* a-GaZnO (Ga:Zn = 2:1), O atom (of those within 4 Å) whose 1s level changes most at an O vacancy (charge +2): r2SCAN with a full core hole (remark: such values missed their lab check; a learned potential made the glass; some sites include a lasting rearrangement of the glass) scatter (1σ) of the centroid of the O K-edge absorption (over 34 sites) 0.21 eV, centroid of the O K-edge absorption (over 528 to 548 eV, with 1 eV broadening, calibrated to ZnO's measured peak, mean over the 14 sites where it's bonded to 2 Ga and 1 Zn) 538.67 eV, centroid of the O K-edge absorption (over 528 to 548 eV, with 1 eV broadening, calibrated to ZnO's measured peak, mean over the 3 sites where it's bonded to 2 Ga and 2 Zn) 538.67 eV, centroid of the O K-edge absorption (over 528 to 548 eV, with 1 eV broadening, calibrated to ZnO's measured peak, mean over the 9 sites where it's bonded to 3 Ga) 538.78 eV, centroid of the O K-edge absorption (over 528 to 548 eV, with 1 eV broadening, calibrated to ZnO's measured peak, mean over the 3 sites where it's bonded to 3 Ga and 1 Zn) 538.83 eV, centroid of the O K-edge absorption (over 528 to 548 eV, with 1 eV broadening, calibrated to ZnO's measured peak, mean over the 3 sites where it's bonded to 1 Ga and 3 Zn) 538.45 eV
* SiO2(101) (α-cristobalite, OSiMe3: 2.4 nm⁻², OH: 2.4 nm⁻²), Cl atom (in Cl2OS; bonded to S; Cl-S 2.06 Å) of reacted SOCl2 (turned into CH3Cl2OS (with CH3 from the slab, on Si)), coverage 0.61 per nm²: HSE06 ΔSCF on r2SCAN+rVV10 geometries (remark: its lab check passed, but had no case like this; one of several forms of this termination; other products may be lower; less sure, as electrons probably drifted into a level that the hole pulls down) core-level Cl 2p3/2 binding energy (from the vacuum level of the adsorbate-free surface, calibrated to one measured line) 205.02 eV